Compound & Symmetry & Theory & Result \\
\hline
Ag$_2$Au$_3$Al$_2$ & C2/m & r2SCAN meta-GGA & worst-axis ρ$_{0λ}$ 14.2 ×10⁻¹⁶ Ω m² \\
NaYSi$_2$O$_6$ & C2/c & r2SCAN meta-GGA & m*$_{DOS}$ (electrons) 0.49 m_0; effective density of states in the conduction band at 300 K 8.6e+18 cm⁻³; spacing of the two lowest CBs 0.42 eV; effective mass (holes) 5.5 m_0; effective hole mass for density of states calculations 11 m_0; N$_v$ at 300 K 8.9e+20 cm⁻³ \\